Computed values

HSE06 hybrid DFT run on PbCl2-type calcium fluoride, Ga_Ca, 1/8 substitution finished: a = 5.972 Å, b lattice parameter = 3.613 Å, c-axis lattice parameter = 7.062 Å, average nearest-neighbor distance at the 7-coordinate dopant site = 2.380 Å, lattice volume change on a per-atom basis = 1.055 %
r2SCAN meta-GGA run on Sr2Ni2As2N (space group C2/m) finished: a = 11.60 Å, b lattice parameter = 3.970 Å, c-axis lattice parameter = 7.050 Å
r2SCAN meta-GGA run on BaZnTe₂O₇ (space group Ama2), Sb_Te (6-fold site), 1/8 substitution finished: a = 5.550 Å, b lattice parameter = 15.43 Å, c-axis lattice parameter = 7.303 Å, average nearest-neighbor distance at the 6-coordinate dopant site = 1.997 Å, lattice volume change on a per-atom basis = -0.290 %
r2SCAN+D3(BJ) run on WMo₃S₃Se₅ (space group Pm), N_Se (site 4 of 5), 1/10 substitution finished: a = 5.586 Å, b lattice parameter = 3.228 Å, c-axis lattice parameter = 12.78 Å, average nearest-neighbor distance at the 3-coordinate dopant site = 1.995 Å, lattice volume change on a per-atom basis = -1.848 %
DFT (PBEsol) run on Hf2Co3NiSi4 (space group P-4m2) finished: a = 3.691 Å, c-axis lattice parameter = 9.573 Å
r2SCAN meta-GGA run on Ba2Pd4ZnAs3 (space group P-4m2) finished: a = 4.526 Å, c-axis lattice parameter = 10.21 Å
r2SCAN meta-GGA run on Ta2Nb4As3P3 (space group P1), Zr substituting for Nb (site 3 of 4), 1 in 16 finished: a = 3.393 Å, b lattice parameter = 3.398 Å, c-axis lattice parameter = 17.64 Å, average nearest-neighbor distance at the 6-coordinate dopant site = 2.650 Å, lattice volume change on a per-atom basis = 0.625 %
r2SCAN meta-GGA run on intermetallic Mg₆Ag₅Sn (space group C2/m) finished: a = 8.296 Å, b lattice parameter = 14.10 Å, c-axis lattice parameter = 4.674 Å
r2SCAN meta-GGA run on Y₃Sb₂S (space group P3̄m1), Pb_Sb, 1/8 substitution finished: a = 4.247 Å, c-axis lattice parameter = 10.37 Å, average nearest-neighbor distance at the 6-coordinate dopant site = 3.043 Å, lattice volume change on a per-atom basis = 0.528 %
r2SCAN meta-GGA run on Nb₃Te₄ (niobium telluride) (space group P6₃/m) finished: a = 10.80 Å, c-axis lattice parameter = 3.667 Å [measured: a = 10.671, c = 3.647 Å]
HSE06 hybrid DFT run on ZnInF5 (space group C2/c), Cl substituting for F (site 1 of 3), 1 in 20 finished: a = 8.851 Å, b lattice parameter = 6.501 Å, c-axis lattice parameter = 7.819 Å, average nearest-neighbor distance at the 3-coordinate dopant site = 2.427 Å, lattice volume change on a per-atom basis = 5.535 %
r2SCAN meta-GGA run on intermetallic LaZn₂Ga₂ (space group Fmmm) finished: a = 6.074 Å, b lattice parameter = 6.080 Å, c-axis lattice parameter = 10.57 Å, mass density = 6.963 g/cm³, average distance from each atom to its closest neighbor = 2.666 Å, mean separation ⟨d⟩ between lanthanum and its 16 closest neighbors = 3.341 Å
DFT (PBEsol) run on TiCr₆P₄ (titanium chromium phosphide) (space group P6̄m2) finished: a = 7.016 Å, c-axis lattice parameter = 3.037 Å
r2SCAN meta-GGA run on intermetallic Ca₃Pd₄Al₄ (space group I4̄2m) finished: a = 7.717 Å, c-axis lattice parameter = 7.716 Å
r2SCAN meta-GGA run on ordered W₁.₅Mo₁.₅Pt (space group P4mm), Ti_W (next to 2 Mo, 4 Pt and 6 W), 1/12 substitution finished: a = 3.961 Å, c-axis lattice parameter = 7.902 Å, average nearest-neighbor distance at the 12-coordinate dopant site = 2.821 Å, lattice volume change on a per-atom basis = 0.064 %
HSE06 hybrid DFT run on K₂ZnSi₂O₆ (space group C222₁), S_O (site 4 of 4), 1/24 substitution finished: a = 6.443 Å, b lattice parameter = 9.712 Å, c-axis lattice parameter = 10.51 Å, average distance from the impurity site to its closest neighbour = 2.086 Å, lattice volume change on a per-atom basis = 2.770 %
r2SCAN meta-GGA run on Cr2AlC MAX phase (space group P63/mmc), Ta substituting for Cr, 1 in 16 (remark: doubtful) finished: a = 2.866 Å, c-axis lattice parameter = 12.83 Å, average nearest-neighbor distance at the 3-coordinate dopant site = 2.098 Å, lattice volume change on a per-atom basis = 4.771 %
DFT (PBEsol) run on TiSSe, isolated sheet finished: a = 3.415 Å, thickness d from the bottommost to the topmost atom = 2.963 Å
r2SCAN meta-GGA run on MnCN2 (space group R-3m), P substituting for N, 1 in 16 finished: a = 3.370 Å, c-axis lattice parameter = 14.44 Å, average distance from the impurity site to its closest neighbour = 1.614 Å, lattice volume change on a per-atom basis = 3.958 %
r2SCAN+rVV10 run on PdTe (palladium monotelluride) (space group R3̄m) finished: a = 4.003 Å, c-axis lattice parameter = 19.57 Å
r2SCAN meta-GGA run on rutile-type ruthenium(IV) oxide, N_O, N doping level: 25% finished: a = 4.531 Å, c-axis lattice parameter = 3.058 Å, average nearest-neighbor distance at the 3-coordinate dopant site = 1.919 Å, lattice volume change on a per-atom basis = 0.359 %
r2SCAN meta-GGA run on Ca₂RhPt₃Si₄ (calcium rhodium platinum silicide) (space group C222), Sc_Ca, 1/6 substitution finished: a = 5.775 Å, b lattice parameter = 5.772 Å, c-axis lattice parameter = 10.12 Å, average nearest-neighbor distance at the 16-coordinate dopant site = 3.168 Å, lattice volume change on a per-atom basis = -1.061 %
r2SCAN meta-GGA run on h-lithium manganese borate, Pb_Li, 1/6 substitution (remark: not the ground state) finished: a = 8.401 Å, c-axis lattice parameter = 3.180 Å, average nearest-neighbor distance at the 4-coordinate dopant site = 2.505 Å, lattice volume change on a per-atom basis = 7.601 %
DFT (PBEsol) run on CuAu-ordered GaP₀.₅As₀.₅, Si_Ga, +1% equibiaxial strain parallel to (001), Si doping level 25% finished: a = 3.962 Å, c-axis lattice parameter = 5.323 Å, average nearest-neighbor distance at the 4-coordinate dopant site = 2.319 Å, lattice volume change on a per-atom basis = -3.139 %